DD-PBE0 on HSE06 geometries predicts that a substitutional La impurity at the Zr site adjacent to a substitutional Si impurity at the Hf site in ordered Hf0.5Zr0.5O2 (Pc) (polar orthorhombic phase, Hf and Zr in alternate (001) planes, charge 0, spin 1/2, about C1 symmetry, nucleus: Hf with 7 O at 1.99 to 2.25 Å, 1.99 Å from the atom with the most spin) (remark: a lower, rearranged state exists) has a Voronoi atomic spin population ρ of -0.015 electrons.